Calculated properties

[Cu(H3SiO4)2(H2O)4](aq), octahedral, doublet, ligand bound by 2 O, protonated at O ×6; ligand, in any protonation state: silicate | B3LYP-D4/C-PCM with no outer waters | highest vibrational wavenumber in the harmonic approximation: 3846 cm-1
[SeO(OH)2](aq), trigonal pyramidal, S = 0 | B3LYP-D4/C-PCM with no outer waters | highest vibrational wavenumber in the harmonic approximation: 3699 cm-1
[In(C2H6O7P2)(H2O)4]⁺(aq), octahedral, singlet, ligand bound by 2 phosphoryl O, protonated at alcohol O and phosphoryl O ×2; ligand, in any protonation state: 1-hydroxyethane-1,1-diphosphonate | B3LYP-D4/C-PCM with no outer waters | highest vibrational wavenumber in the harmonic approximation: 3788 cm-1
[Co(NH3)2(OH)(H2O)3]⁺(aq), octahedral coordination, spin quartet | B3LYP-D4/C-PCM with no outer waters | highest vibrational wavenumber in the harmonic approximation: 3840 cm-1